Computed values

compound & space group & case & functional & remark & result \\
\hline
theta-CuAl2 & I4/mcm & - & r²SCAN & - & magnetic moment 0.00 μB/atom \\
H in Ir at +1.2 GPa (c_Ti = 10 ppm, T = 500 °C) & - & - & VASP (PBEsol) & positive pressure is hydrostatic tension & migration barrier 0.504 eV; trap's binding energy 0.122 eV; log10 of the apparent D in m²/s -9.813; log10 of the apparent Sieverts' constant in mol/(m³ Pa^½) -5.41 \\
ordered Ba$_{0.5}$Sr$_{0.5}$O & No. 99 & - & r²SCAN & - & magnetic moment 0.00 μB/atom \\
WCuTlSe$_4$ & No. 82 & - & r2SCAN+rVV10 & - & volume 26.4 Å³/atom \\
half-Heusler IrZrSb & - & - & r2SCAN+D4 & - & volume 21.0 Å³/atom \\
AuIn$_2$ (C$_1$) with In richness of 1 & - & - & PBE surface energies in the Wulff construction & - & share of {100} facets 1.72 % \\
Cd$_3$Nb & No. 221 & - & GGA-PBEsol & - & formation energy 0.10 eV/atom \\
zinc-blende ZnS & F-43m & Li on Zn's site & the study of a defect (r2SCAN, against HSE06's band edges, with one trapped carrier's self-interaction removed) & - & defect's formation energy in mid-gap, under the growth that favours it -0.13 eV \\
aluminum-doped 4H-SiC with a doping concentration of 10^20.2 cm⁻³, annealed at 1200 °C after growth at 2000 °C, an anion share of 0.5 and a hydrogen pressure of 10^−1 bar & - & - & VASP (PBEsol) & hydrogen from H2 or its compound with the anion, whichever gives it the lower chemical potential & log10 of the holes per cm³ 19.77; log10 of the compensating charge per cm³ 16.68; log10 of the solubility per cm³ 20.45; supersaturation -0.255 eV \\
(111)-oriented InNi$_4$Zr surface & No. 216 & - & r²SCAN & - & surface energy 1.83 J/m2 \\
B in the Si(001) surface at a strain of +2.5% and As chemical potential Δμ = −0.37 eV & - & - & r²SCAN & - & clearing potential -0.907 eV; mean surface stress 1.99 N/m; distance to a phase boundary 0.49 eV; segregation energy -0.163 eV \\
Ga$_3$Ni$_2$Ba$_2$Si & No. 8 & - & r²SCAN & - & formation energy -0.49 eV/atom \\